DFT results

DFT-r2SCAN gives Cs3 Ga2 Pt1 Sb3 (space group P6̄2m) an electric field gradient V_zz at the Ga site of 10.14 10²¹ V/m², a gallium quadrupole asymmetry parameter of 0.00, a NQR frequency ν_NQR of gallium-69 of 20.97 MHz and a C_Q(⁶⁹Ga) of 41.94 MHz.
DFT-r2SCAN predicts that Ba16 Cu1 Ga4 N16 Zn3 (space group Imm2) has an electric field gradient V_zz at the Ga site of -20.50 10²¹ V/m², a gallium quadrupole asymmetry parameter of 0.64, a NQR frequency ν_NQR of gallium-69 of 45.17 MHz and a C_Q(⁶⁹Ga) of 84.77 MHz.